r²SCAN+rVV10 predicts that Cl$_{3}$Cs$_{2}$IPb [I4mm] has a m$_{e}$* (∥ ab) of 0.29 m₀ and a m$_{e}$* along c of 3.2 m₀.
DFT-r2SCAN gives Cs2Cu2HfS4 [C2/m] an energy spacing of the two uppermost valence bands of 0.33 eV.
DFT-r2SCAN predicts that Na2Cr3NbSe8 [P2/m] has a conduction-band effective mass of 0.71 m₀.
DFT-r2SCAN predicts that CoNi$_{3}$ [P4/nmm] has a modulus of rigidity (G) of 109 GPa, a tensile modulus of 281 GPa, a Poisson coefficient of 0.29, a density of 9.22 g cm⁻³, a modulus of hydrostatic compression of 219 GPa and a universal anisotropy index (5G_V/G$_{R}$ + K$_{V}$/K$_{R}$ − 6) of 0.82.
DFT-r2SCAN predicts that Ti4FeRh3 [P4/mmm] has a Ti 3d projected DOS at the Fermi level (states/eV per Ti atom) of 0.93, a Fe 3d projected DOS at the Fermi level (states/eV per Fe atom) of 0.39 and a Rh 4d projected DOS at the Fermi level (states/eV per Rh atom) of 0.41.
r²SCAN+rVV10 gives Te$_{3}$Zr$_{2}$ [C2/m] a C46 of 14.7 GPa.
DFT-r2SCAN predicts that CuF$_{6}$Zr [P$\bar{1}$] has a largest local spin moment inside an integration sphere of 0.81 μ_B.
DFT-HSE06 gives Ag$_{2}$IrLaO$_{6}$ [P2$_{1}$/c] a largest absolute integrated magnetization in any Ir atomic sphere of 0.89 μ_B and a largest absolute integrated magnetization in any O atomic sphere of 0.15 μ_B.
DFT-r2SCAN predicts that K$_{2}$O$_{4}$RbRu [I$\bar{4}$] has an E$_{f}$ of -1.39 eV atom⁻¹.
DFT-r2SCAN gives Pt$_{3}$SbSn$_{2}$ [Cmcm] an average Bader volume of Pt of 21.8 Å^3, an average Bader volume of Sn of 18.5 Å^3 and an average Bader volume of Sb of 20.4 Å^3.
r²SCAN+rVV10 predicts that Pt3GeBi5 [P31m] has a N(E$_{F}$) including spin-orbit coupling of 0.41 per eV per atom.
DFT-r2SCAN predicts that Al$_{2}$Ru$_{3}$Zr [P4/mmm] has a compression modulus of 206 GPa.